[r2SCAN] Pt2ZrCaAs2 (P63/mmc): B0 = 109 GPa
[r2SCAN+rVV10] C12H8Cl2CoN4S2 (P-1): B0 = 14 GPa